We ran r2SCAN ΔSCF on r2SCAN+rVV10 geometries on an O atom (bonded to H and C, and to Ir of the surface) of intact adsorbed EtOH on clean Ir(111) surface (surface concentration Γ = 0.98 nm⁻²) and found that its O 1s binding energy (referenced to the Fermi level, calibrated to one measured line) is 532.65 eV.